Calculated properties

| formula | symmetry | system | method | remark | result |
|---|---|---|---|---|---|
| gaseous MoHF | - | name: fluorohydridomolybdenum | binary-encounter-Bethe (BEB) theory on G0W0 levels//ωB97X-D3(BJ) | not checked against measurements | electron-impact TICS at 10 eV 0.223 Å²; electron-impact TICS at 12 eV 0.812 Å²; electron-impact TICS at 15 eV 1.87 Å²; electron-impact TICS at 20 eV 3.59 Å²; electron-impact TICS at 30 eV 5.64 Å²; electron-impact TICS at 50 eV 7.17 Å² |
| amorphous GaZnO_x (Ga/Zn = 5/1) | - | O atom (neighbours Ga at 1.81 Å (which has 4 O), Ga at 1.93 Å (5 O), Zn at 1.97 Å (4 O); 2.85 Å from the defect) at an O vacancy (charge +2; the missing O was bonded to 2 Ga and 1 Zn; nearest metals Ga at 1.6 Å, Ga at 2.4 Å, Zn at 2.8 Å, Ga at 3.4 Å and Ga at 3.6 Å) | DFT (r2SCAN) | not checked against measurements; a learned potential made the glass; without the cell's charged background, about 0.2 eV higher per unit of positive charge; with the core hole its sign may differ | initial-state O 1s core-level binding energy shift relative to the O average in the defect-free film 0.01 eV; initial-state ΔBE(O 1s) vs. the same atom without the defect 0.42 eV |
| isolated slab with 6 metal-atom layers built from bulk P42/nmc HfO$_{2}$ in the (001) orientation | - | indices based on a 3.6 × 3.6 × 5.2 Å unit cell, Cl substituted for 1 O per 25 Å² on each face, 2 Cl per O removed | one-shot HSE06 on r²SCAN+rVV10 orbitals and geometries | this method missed its lab check; it may have no barrier to the lower form; only metastable; the k-mesh can miss a band edge | ionization energy (IE) from the bulk VBM to the mean vacuum level of the two faces 9.96 eV |
| α-Al2O3 | R-3c | C on O's site next to F on O's site, charge +1, spin 1, about C1 symmetry, nucleus: O with 4 Al at 1.86 to 1.98 Å, 2.72 Å from the atom with the most spin | hybrid DFT (HSE06) | the ground state is unsure | spin-up minus spin-down p occupation in the atom's PAW sphere 0.029 electrons |
| HCHO on EtCp-precovered Ir(111) (1.9 EtCp/nm²) | - | simulation cell of 1.61 nm² in the surface plane | rev-vdW-DF2 | - | q$_{Bader}$(ads) -0.56 e; ΔΦ$_{ads}$ 0.00 eV; largest harmonic frequency of the adsorbed species 2972 1/cm |
| Ni$_{2}$Al$_{3}$ | P$\bar{3}$m1 | freestanding 2.84 nm thick membrane with (10$\bar{1}$0) surface orientation, made, 25 atomic layers, symmetric Al termination | RPBE on rescaled r²SCAN geometries | this method missed its lab check on elements' work functions | work function 3.91 eV |
| Nb$_{4}$N$_{3}$ | I4/mmm | vacancy-assisted gold migration, replacing niobium, with a niobium-site vacancy as its partner | DFT (r2SCAN) | this method missed its lab check | activation energy of diffusion at a fixed vacancy concentration 3.23 eV |
| gas-phase ion-pair formation e⁻ + Cu(NEt2) → Cu⁻ + NEt2⁺ (rearranged) + e⁻ | - | - | CCSD(T)//ωB97X-D3(BJ) | not checked against measurements | E$_{th}$ (thermochemical, 0 K) 6.13 eV |
| amorphous In$_{2}$O$_{3}$ | - | In atom (bonded to 7 O; to 6 O without the defect; 2.60 Å from the defect) at interstitial H (charge -1; as a hydroxyl; nearest metals In at 2.6 Å, In at 2.7 Å, In at 2.8 Å, In at 2.8 Å and In at 2.9 Å) | DFT (r2SCAN) | such values missed their lab check, which had only other elements; a learned potential made the glass; metals trap two of the electrons, and in HSE06 such forms are almost never as stable as charge +1; includes a lasting rearrangement of the glass | ¹¹⁵In C_Q 188 MHz; quadrupolar asymmetry parameter η$_{Q}$ 0.56 |
| α-cristobalite SiO2(101) with 4.9 single silanols per nm² | - | reaction O-SiH2(NEt2)* + N2H4 → O-SiH2(NHNH2)* + HNEt2 (co-reactant's ligand exchange; following O-H* + SiH2(NEt2)2 → O-SiH2(NEt2)* + HNEt2; the grafted Si is bonded to one O of the surface), 1.63 nm² cell | r²SCAN+rVV10 | - | ΔZPE‡ relative to the adsorbed pre-reaction complex -0.03 eV; ΔZPE (separated reactants → transition state) 0.07 eV; zero-point energy correction to the adsorption energy before reaction 0.10 eV; ZPE contribution to ΔE$_{rxn}$ (separated products relative to separated reactants) 0.06 eV |
| surface reaction Al(hfac)(CH$_{3}$)(a) → Al(CH$_{3}$)(a) + hfac(a) on Rh(100) | - | hfac: hexafluoroacetylacetonate | harmonic transition-state theory on RPBE//rev-vdW-DF2 | - | log10 of the forward rate constant in s⁻¹ at 200 °C 3.7; log10 of the forward rate constant in s⁻¹ at 300 °C 5.4; log10 of the forward rate constant in s⁻¹ at 400 °C 6.6; log10(k$_{rev}$/s⁻¹) at 300 °C, per site at unit coverages 7.9 |
| β-Ga$_{2}$O$_{3}$:Re (C2/m) with [Re] = 1.6×10²¹ cm⁻³ (4.17% of the Ga sites) | - | neutral impurity under periodic boundary conditions, site surrounded by 6 O, site-symmetry group m (C$_{s}$), cell held at the undoped r2SCAN lattice, without spin-orbit coupling | LAK on r²SCAN geometries | not checked against measurements; dopant states pin the Fermi level, so the carrier count is an estimate | penetration of the Fermi level into the rigid conduction band of the undoped host filled with as many electrons 0.534 eV; DOS(E$_{F}$) of the pristine host under equivalent rigid-band electron doping 9.6e+20 per eV per cm³ |
| H at an interstitial site in amorphous In-Sn-Zn oxide (In:Sn:Zn = 1:1:1 at. ratio) | - | per-site values, averaged | DFT (r2SCAN) | a learned potential made the glass; probably too shallow; leaves out levels buried in the valence band, so may be too shallow | ε$_{occ}$(H) − E$_{CBM}$, q = -1 -0.76 eV |
| an As vacancy with added N near the interface of Al2O3 on Ga-terminated GaAs(001) | - | 1.7 Å into the GaAs from interface 1, the upper cation-terminated (001) face of GaAs against Al2O3 | hybrid DFT (HSE06) | one site in one model; the defect moves or rebonds away from this site; includes a wider rearrangement of the stack; a lower state of another sort isn't counted; not checked against measurements | energy change upon passivation, with atoms supplied by or released as N$_{2}$ molecules and the Fermi energy at the center of the GaAs bandgap (negative when exothermic) -0.65 eV; passivation energy ΔE$_{pass}$ with NH$_{3}$ as precursor and 3/2 H$_{2}$ as by-product (negative = exothermic), E$_{F}$ at midgap of GaAs 0.46 eV |
| Al$_{2}$O$_{3}$-covered 4H-SiC(0001) | - | Al atom (bonded to 3 O at 1.83 to 1.84 Å and 1 Al at 2.74 Å; 1.6 Å from the defect's centre; 4.3 Å into the amorphous Al2O3 from the interface at the Si face (0001) of 4H-SiC) at an O vacancy (charge 0; 2.9 Å into the amorphous Al2O3 from the interface at the Si face (0001) of 4H-SiC) in a stack | PBEsol ΔSCF on HSE06 geometries | atoms' shifts narrowly missed their lab check; one small model of the interface; the frozen core made Al's shifts 12% off in test molecules | defect-induced shift in the Al 2p binding energy of the same atom -0.92 eV; Al 2p initial-state shift referenced to the same atom without the defect -0.31 eV; final-state term of ΔE$_{B}$(Al 2p) relative to the same atom in the defect-free model -0.61 eV |
| Zr adatom on free-standing monolayer 2H-MoSe$_{2}$ | - | - | hybrid DFT (HSE06) | the same atoms are lower as another defect; such sites, shapes and spins missed their lab check | total spin magnetization for charge state +2 2 μB; nearest-neighbor Zr–Se distance in charge state +2 2.61 Å; elevation of the zirconium atom above the sheet's outer plane of atoms with charge +2 1.72 Å; q$_{Bader}$(Zr), charge state +2 1.40 e; total spin magnetization for charge state +1 3 μB; nearest-neighbor Zr–Se distance in charge state +1 2.60 Å |